Simulation summary

Si dangling bond (backed by three O) near the interface of nitrided SiO2 on Si0.75Ge0.25(110) strained to Si, 6.1 Å into the amorphous SiO2 from interface 1, total charge 0, reaction: Si• + H2 → Si-H + H
functional: r²SCAN
remark: one path at one site in one model; the same calculation in HSE06 missed its lab check
ΔE‡ (forward): 0.46 eV
reverse energy barrier: 0.06 eV
total-energy change from initial to final state: 0.40 eV

amorphous HfO2 with 6.7 OH per nm², surface O atom (bonded to 4 Hf; 3.5 Å below the surface's top heavy atom)
functional: r2SCAN+rVV10
remark: one small patch, and a learned potential made the glass
shortest O–Hf bond: 2.08 Å
maximum bond distance r_max(O–Hf): 2.68 Å

a-InGaZnO₄ (cooling rate 270 K/ps), O atom (neighbours Ga at 1.86 Å (which has 4 O), Ga at 1.99 Å (5 O), Zn at 2.04 Å (4 O), Zn at 2.47 Å (4 O); 2.45 Å from the defect) at an O vacancy holding one H (charge +1; as H on metal; the missing O was bonded to 1 Ga and 3 Zn; nearest metals Ga at 1.8 Å, Zn at 2.1 Å, Zn at 2.3 Å, Zn at 2.8 Å and Zn at 2.9 Å)
functional: LAK on r2SCAN geometries
remark: such values missed their lab check; a learned potential made the glass
C_Q(¹⁷O): -2.98 MHz
quadrupole asymmetry parameter η: 0.82

dissociative electron capture by gaseous ZrCl₂(NH₂) to form the ZrCl₂⁻ anion and neutral NH₂
functional: r2SCAN-D4//ωB97X-D3(BJ)
remark: not checked against measurements
thermochemical threshold Eth(0 K): 3.09 eV

amorphous In-Ga-Zn oxide (In:Ga:Zn = 3:1:2), In atom (with a share of the trapped electrons; neighbours O at 2.11, 2.13 and 2.25 Å; nearest metal Zn at 2.76 Å; 2.4 Å from the defect) at interstitial H (charge -1; as a hydroxyl; nearest metals Zn at 2.2 Å, In at 2.4 Å, In at 2.6 Å, In at 2.7 Å and Ga at 3.0 Å)
functional: r²SCAN
remark: a learned potential made the glass; metals trap two of the electrons, and in HSE06 such forms are almost never as stable as charge +1
Δns in the atomic sphere relative to the same atom without the defect: 0.24

reaction Ru(CH3)Cp(CO)2(g) + chd(g) → Ru(s) + C6H6(g) + CpH(g) + 2 CO(g) + CH4(g), chd: 1,3-cyclohexadiene
functional: RPBE//rev-vdW-DF2
remark: this method missed its lab check, putting depositions too far uphill
electronic contribution to the reaction energy: 0.44 eV
Gibbs free energy of reaction at 200 °C and 1 bar partial pressure of each gas: -1.73 eV
Gibbs free energy of reaction at 300 °C and 1 bar partial pressure of each gas: -2.14 eV
Gibbs free energy of reaction at 400 °C and 1 bar partial pressure of each gas: -2.54 eV

reaction H₂O + Ge(OH)₃(NHGe(OH)₃) → Ge(OH)₃(NH₂) + Ge(OH)₄ in aqueous solution, undissociated molecules at 1 mol/L in pure water, no explicit solvent
functional: ωB97M-V/SMD//B3LYP-D4
remark: checked against only a few measurements
ΔG of reaction (25 °C): -22.6 kJ mol⁻¹
electronic energy of reaction: -1.1 kJ mol⁻¹

scandium nickel silicide (ScNi₂Si₂) [I4/mmm]
functional: r²SCAN
remark: not checked against measurements
areal ballistic conductance for transport normal to the (001) plane: 0.980 ×10¹⁵ S/m²
areal ballistic conductance for transport normal to the (100) plane: 0.729 ×10¹⁵ S/m²
areal ballistic conductance for transport normal to the (110) plane: 0.688 ×10¹⁵ S/m²
areal ballistic conductance for transport normal to the (101) plane: 0.777 ×10¹⁵ S/m²
areal ballistic conductance for transport normal to the (111) plane: 0.718 ×10¹⁵ S/m²
ballistic conductance per area, mean over all planes: 0.821 ×10¹⁵ S/m²

Si(110) with a monolayer of H (one on each outermost Si atom), etch step (*Si)(*SiH)2SiH + HCl(g) → (*Si)(*SiH)SiHCl + *SiH2 (HCl breaking the Si-Si chain bond), 1.25 nm² cell
functional: r2SCAN+rVV10
Δμ⊥ per cell (initial surface → TS, outward positive): -0.58 e Å
transition-state Hirshfeld charge of the reacting chlorine atom: -0.27 e
transition-state Hirshfeld charge of the reacting hydrogen atom: -0.03 e
shift in the cell's outward dipole moment in the adsorbed-product state, referenced to the surface before the step: -0.13 e Å

non-crystalline SiC hydrogenated to 42 at.% H (cell formula Si₄₀C₄₄H₆₀), reaction Si-CH3 + NH3 → Si-NH2 + CH4 of one molecule with one Si-CH3 bond, at one 1.89 Å bond picked as typical, with the attacked Si bonded to 4 C, and the leaving C to 3 H and 1 Si at angles of 111°, 111° and 112° to the bond
functional: rev-vdW-DF2 on r2SCAN+rVV10 geometries
remark: not checked against measurements; the glass is a bond-switching model
encounter complex energy relative to the infinitely separated molecule and glass: 0.55 eV

aqueous cleavage of the Si-O bond of Si(OPO(OH)2)(OSiH3)2-OSiH3 (a cluster model of SiO2) by water, 3 further explicit waters, in pure water, associative path
functional: ωB97M-V/SMD//B3LYP-D4
remark: this method missed its lab check
Gibbs free energy barrier at 25 °C (largest rise from the reactants or any preceding minimum): 60.6 kJ mol⁻¹
base-10 logarithm of the per-bond Eyring rate (s⁻¹) in neat water at 25 °C: 2.2

formation of Si(OH)₃(OCH₃) and H₂O from Si(OH)₃(CH₃) and H₂O₂ in aqueous solution, undissociated molecules at 1 mol/L in pure water, no explicit solvent
functional: LC-ωPBE-D3(BJ)/SMD//B3LYP-D4
remark: checked against only a few measurements
ΔG of reaction (25 °C): -325.4 kJ mol⁻¹

a-In–Ga–Zn–O with cation ratio In:Ga:Zn = 4:1:1, O atom (bonded to 3 In at 2.05 to 2.16 Å), defect-free, quenched sample 2
functional: r²SCAN
remark: such values missed their lab check; a learned potential made the glass; the sign means little, as η is near 1
C_Q(¹⁷O): -4.29 MHz
quadrupole asymmetry parameter η: 0.96

wurtzite Al0.83Sc0.17N with Ga on 33.3% of the cation sites, stress-free, one quasi-random Al24Ga16Sc8N48 cell
functional: r2SCAN+rVV10
remark: this method missed its lab check
electronic dielectric constant in the basal plane: 4.97
electronic dielectric constant along [0001]: 5.15

α-cristobalite SiO₂(101) surface with 4.9 single silanol groups per nm², Cl atom (in CH3AlCl; bonded to Al; accepting an H bond from O) of the adsorbed product of the step O-H* + AlMe2Cl → O-AlMeCl* + CH4, coverage 0.61 per nm²
functional: r2SCAN+rVV10
remark: the product may have lower forms
bond distance R(Cl–Al): 2.15 Å
H···A hydrogen-bond length (accepted from O): 2.17 Å
height above the topmost non-hydrogen atom of the adsorbate-free surface: 1.8 Å

a-GaZnO (Ga:Zn = 1:2), Ga atom (neighbours O at 1.84, 1.87 and 1.93 Å; H at 1.55 Å; nearest metal Zn at 3.15 Å; 1.55 Å from the defect) at an O vacancy holding one H (charge -1; as H on metal; the missing O was bonded to 2 Ga and 2 Zn; nearest metals Ga at 1.8 Å, Zn at 2.6 Å, Zn at 2.8 Å, Zn at 3.3 Å and Zn at 3.4 Å)
functional: r2SCAN ΔSCF
remark: not checked against measurements; a learned potential made the glass; metals trap two of the electrons, and in HSE06 such forms are almost never as stable as charge +1; includes a lasting rearrangement of the glass; without the cell's charged background, about 0.2 eV higher per unit of positive charge
EB(Ga 2p) − ⟨EB(Ga 2p, defect-free film)⟩: 0.07 eV